First-principles data

NaBaAgSnSe4 [#82] by optB88-vdW -> calculated smallest direct gap 1.222 eV
Sr2ZnO3 [#15], (001) surface plane, 11.8 Å film by HSE06 -> calculated smallest direct gap 3.580 eV
Cd3ZnSTe3 [#160], (11-20) surface plane, 4.4 Å film by HSE12 -> calculated smallest direct gap 3.176 eV
okayamalite (Ca2B2SiO7), (100) surface plane, 3.5 Å film by GW (G0W0 from r²SCAN) (remark: doubtful) -> calculated smallest direct gap 7.426 eV
Ba2MgF6 [#164] by HSE12+SOC -> calculated smallest direct gap 10.33 eV, hole mass (harmonic mean over directions) 1.631 m_e
MgHg2S3 [#44], (010) surface plane, 12.3 Å film by LDA -> calculated smallest direct gap 1.075 eV
Na2BaSiSe4 [I-42m], (100) surface, 11.1 Å film by HSE12s -> calculated smallest direct gap 3.086 eV
MgCdSSe [#6], (010) surface plane, 10.4 Å film by HSE06 -> calculated smallest direct gap 3.092 eV
yttrium fluoroselenide [#129] by HSE06 -> calculated smallest direct gap 1.806 eV, hole mass (harmonic mean over directions) 0.427 m_e
SnHgS2 [P-1], (001) surface, 9.2 Å film by HSEsol -> calculated smallest direct gap 1.300 eV
InGa2AlO6 [#148] by HSE03 -> calculated smallest direct gap 4.436 eV, hole mass (harmonic mean over directions) 1.732 m_e
LaGaSe2 [#26], (010) surface plane, 11.6 Å film by r2SCAN -> calculated smallest direct gap 1.259 eV
YHBrI [#186], sheet, 3 layers by r²SCAN+rVV10 -> calculated smallest direct gap 3.537 eV
WTiO4 [#18], (010) surface plane, 9.9 Å film by HSE06 -> calculated smallest direct gap 1.388 eV
tetragonal silver cadmium iodide [#121] by HISS -> calculated smallest direct gap 3.387 eV
lanthanum yttrium oxide [#148] by SG4 -> calculated smallest direct gap 4.374 eV
Cd4ZnS4Te [Imm2], (100) surface, 8.3 Å film by HSE06 -> calculated smallest direct gap 1.759 eV
cesium magnesium bromide [#194], (10-10) surface plane, 19.6 Å film by WC -> calculated smallest direct gap 4.111 eV
Ag4SiSe4 [#8], (010) surface plane, 17.6 Å film by HISS -> calculated smallest direct gap 1.342 eV
bismuth cobaltite [#62], (001) surface plane, 10.6 Å film by HSE06 -> calculated smallest direct gap 1.700 eV
ScIrO4 [#14] by HISS+SOC (remark: doubtful) -> calculated smallest direct gap 1.403 eV
CaHgBr2 [R-3m], (11-20) surface, 10.4 Å film by HSE06 -> calculated smallest direct gap 3.612 eV
ordered GeSe0.5Te0.5 [#8], (010) surface plane, 6.1 Å film by GW (G0W0 from PBE) -> calculated smallest direct gap 1.675 eV
InGa2P3 [C2], (100) surface, 5.9 Å film by r²SCAN+D3(BJ)-ATM+SOC -> calculated smallest direct gap 0.850 eV